compound; space group; case; method; remark; E_form [eV]
PuH2; Fm-3m; neutral Pu vacancy, 24-atom cell, H-rich; GGA-PBEsol; not the ground state; 1.67
Ti5O; C2/c; neutral O vacancy, 36-atom cell, Ti-rich; SevenNet-l3i5 (machine-learned potential); -; -0.41
Rb2CaCl2I2; I4/mmm; neutral native Rb interstitial, 35-atom cell, from the pure elements; r²SCAN; -; 1.80
Mn3Fe8Si5; Pm-3m; neutral Si vacancy (site 2 of 3), 32-atom cell, from the pure elements; GGA-PBEsol; -; 4.11